Computed values

theta-phase CuAl$_{2}$, (112)[1$\bar{1}$0] symmetric tilt GB, Mn on Al site, X_Al substitutional at the GB, distance to GB plane 0.2 Å, one X atom per 0.83 nm²
functional: r²SCAN
remark: not checked against measurements
solute binding energy relative to a substitutional site in bulk CuAl$_{2}$, negative if bound: -0.22 eV